Simulation summary

gaseous Mo(OAc)3⁻, quintet, anion of: tris(acetato)molybdenum
functional: ωB97X-D3(BJ)
shortest center-to-ligand Mo-O distance: 2.108 Å
largest Mo–O separation between centre and ligand: 3.007 Å
smallest O–Mo–O bond angle: 48 deg
θ_max(O–Mo–O): 164 deg